Computed values

hafnium platinum silicide (Hf$_{4}$PtSi$_{5}$) (P2$_{1}$/m) was studied in r2SCAN meta-GGA, where its average volume per atom equals 16.6 Å³/atom.
Within r2SCAN+rVV10, vacancy-ordered double perovskite Cs2SnBr6 (Fm-3m) is found to have a ρ$_{calc}$ of 4.58 g/cm³, a formation energy with respect to competing phases of -88 meV atom⁻¹ and a cohesive energy of the solid of 3.01 eV atom⁻¹.